First-principles data

the Al0.0625Ga0.9375P0.5Sb0.5/Ge heterojunction, pseudomorphic on GaAs(110) was studied in HSE06 with spin–orbit coupling (remark: this method failed a lab check: barrier for electrons), where its conduction band discontinuity ΔE_c (positive if higher in Ge) equals -0.112 eV. Within DFT (r2SCAN), AlN (0001) covered by Rh2Si is found to have an interfacial energy of 2.12 J m-2. AlRh/amorphous SiO2 was studied in r2SCAN with HSE06 band edges (remark: a learned potential made the glass; doubtful), where its Φ_Bp equals 5.042 eV. Within r2SCAN+rVV10, Ge (111) covered by PtSi (100) is found to have a smallest cross-interface atomic separation of 2.36 Å and an interfacial dipole shift of -0.12 eV.